First-principles data

Within DFT (PBEsol), SrAg2Te2 (space group C2/c) (remark: doubtful) is found to have a mean electronic relative permittivity of 8.881 and a long-wavelength refractive index (mean over directions) of 2.980.
Cd4ZnS5 (space group I-4m2) was studied in DFT (PBEsol) (remark: doubtful), where its mean electronic relative permittivity equals 6.376, its extinction coefficient at 589 nm equals 0.258 and its long-wavelength refractive index (mean over directions) equals 2.525.
K2TeO2F4 (space group I4/m) was studied in HLE16, where its mean electronic relative permittivity equals 1.937, its long-wavelength refractive index (mean over directions) equals 1.392 and its birefringence (extraordinary less ordinary index) equals 0.055.
MgNbOsAl (space group F-43m) was studied in N12 (remark: doubtful), where its mean electronic relative permittivity equals 27.61 and its long-wavelength refractive index (mean over directions) equals 5.255.
C5H6N2S5 (space group P-1) was studied in r²SCAN+D3(BJ)-ATM (remark: doubtful), where its mean electronic relative permittivity equals 4.389 and its long-wavelength refractive index (mean over directions) equals 2.095.
Within DFT (PBEsol), LiAgGa2Se4 (space group I-4) (remark: doubtful) is found to have a mean electronic relative permittivity of 7.510 and a long-wavelength refractive index (mean over directions) of 2.740.
ScInAl2O6 (space group Cm) was studied in r²SCAN+D3(BJ), where its mean electronic relative permittivity equals 3.709 and its long-wavelength refractive index (mean over directions) equals 1.926.
Within DFT (PBEsol), InAl3P4 (space group Amm2) ((100) in-plane biaxial strain of -2%) (remark: doubtful) is found to have a mean electronic relative permittivity of 8.898 and a long-wavelength refractive index (mean over directions) of 2.983.
Within DFT (PBEsol), Cd3SbBr3 (space group Pm) (remark: doubtful) is found to have a mean electronic relative permittivity of 6.929 and a long-wavelength refractive index (mean over directions) of 2.632.
Within DFT (PBEsol), Zn3HgS3Se (space group Amm2) (remark: doubtful) is found to have a mean electronic relative permittivity of 7.555 and a long-wavelength refractive index (mean over directions) of 2.749.
Within DFT (PBEsol), cubic CABB ((001)-plane biaxial strain: +2.4%, cell clamped out of plane) is found to have a mean electronic relative permittivity of 5.211, a long-wavelength refractive index (mean over directions) of 2.283 and a birefringence (extraordinary less ordinary index) of 0.049.
CuAu-ordered InGaP2 ((001) in-plane biaxial strain of +2.4%) was studied in DFT (PBEsol) (remark: doubtful), where its mean electronic relative permittivity equals 11.90 and its long-wavelength refractive index (mean over directions) equals 3.450.
Al4GeSb2Se (space group I-42m) was studied in DFT (PBEsol) (remark: doubtful), where its mean electronic relative permittivity equals 11.94 and its long-wavelength refractive index (mean over directions) equals 3.456.
Within DFT (PBEsol), titanium orthosilicate (TiSiO4) (space group Cmmm) (keeping the GeSiO4 lattice) (remark: doubtful) is found to have a mean electronic relative permittivity of 5.591 and a long-wavelength refractive index (mean over directions) of 2.365.
Cd3BeSSe3 (space group P3m1) was studied in DFT (PBEsol) (remark: doubtful), where its mean electronic relative permittivity equals 7.265 and its long-wavelength refractive index (mean over directions) equals 2.695.
Within DFT (PBEsol), CdZn2Se3 (space group P3m1) (keeping the CdZn2S3 lattice) (remark: doubtful) is found to have a mean electronic relative permittivity of 7.483 and a long-wavelength refractive index (mean over directions) of 2.736.
Within DFT (PBEsol), Ca2Zn2S3Se (space group P3m1) is found to have a mean electronic relative permittivity of 5.272 and a long-wavelength refractive index (mean over directions) of 2.296.
Within r2SCAN meta-GGA, Mg2CdZnO4 (space group P3m1) (remark: doubtful) is found to have a mean electronic relative permittivity of 3.771 and a long-wavelength refractive index (mean over directions) of 1.942.
RbNaBa2P2 (space group P-4m2) was studied in DFT (PBEsol) (remark: doubtful), where its mean electronic relative permittivity equals 6.672 and its long-wavelength refractive index (mean over directions) equals 2.583.
Within DFT (PBEsol), HfSi3C4 (space group P-43m) (Imm2-ordered, unlike-pair fraction 50%) is found to have a mean electronic relative permittivity of 10.12, an onset of strong absorption (10 per μm) of 2.653 eV, a reflectance at 589 nm of 33.91 %, a refractive index at 589 nm of 3.789, an extinction coefficient at 589 nm of 0.013 and a refractive index at 193 nm of 2.259.
Within r2SCAN meta-GGA, ScPS2Se2 (space group P1) (remark: doubtful) is found to have a mean electronic relative permittivity of 6.422 and a long-wavelength refractive index (mean over directions) of 2.534.
C10F4N4S4 (space group P21/c) was studied in r2SCAN meta-GGA, where its mean electronic relative permittivity equals 3.479 and its long-wavelength refractive index (mean over directions) equals 1.865.
Within AK13, CaTiN2O8 (space group P-3) is found to have a mean electronic relative permittivity of 4.250, a long-wavelength refractive index (mean over directions) of 2.062 and a birefringence (extraordinary less ordinary index) of -0.092.
Within DFT (PBEsol), AgBSi4N4 (space group P-43m) (remark: doubtful) is found to have a mean electronic relative permittivity of 7.343 and a long-wavelength refractive index (mean over directions) of 2.710.
Within DFT (PBEsol), Zn5SeTe4 (space group I-4) (remark: doubtful) is found to have a mean electronic relative permittivity of 8.841 and a long-wavelength refractive index (mean over directions) of 2.973.
Within DFT (PBEsol), Al2ZnSnN4 (space group Pm) (remark: doubtful) is found to have a mean electronic relative permittivity of 6.243 and a long-wavelength refractive index (mean over directions) of 2.499.
Within DFT-LDA, cubic perovskite BZO ((110) in-plane biaxial strain of -2%) is found to have a mean electronic relative permittivity of 4.928 and a long-wavelength refractive index (mean over directions) of 2.220. When unstrained BaZrO3 (Pm-3m) is measured, the electronic permittivity is 4.
Within DFT (PBEsol), zinc-blende GaN (space group F-43m) is found to have a mean electronic relative permittivity of 5.976, a long-wavelength refractive index (mean over directions) of 2.445 and a birefringence (extraordinary less ordinary index) of 0.000. In experiments on it, the electronic permittivity is 5.35 (zinc blende, single crystal, 300 K) and the refractive index is 2.5 (zincblende, at 413 nm).
Within DFT (PBEsol), AuBSe2 (space group I-42d) (remark: doubtful) is found to have a mean electronic relative permittivity of 13.43 and a long-wavelength refractive index (mean over directions) of 3.665.
Within DFT (PBEsol), elpasolite Cs2NaYBr6 (space group Fm-3m) (+1.6% biaxial strain in the (001) plane, other dimensions held) is found to have a mean electronic relative permittivity of 3.113, a long-wavelength refractive index (mean over directions) of 1.764 and a birefringence (extraordinary less ordinary index) of 0.000.
Within DFT (PBEsol), BaCdAsF (space group P4/nmm) (+1.5% uniaxial strain along [001], other dimensions held) (remark: doubtful) is found to have a mean electronic relative permittivity of 8.643 and a long-wavelength refractive index (mean over directions) of 2.940.
InAl5NAs5 (space group Pmm2) was studied in DFT (PBEsol) (remark: doubtful), where its mean electronic relative permittivity equals 11.08 and its long-wavelength refractive index (mean over directions) equals 3.329.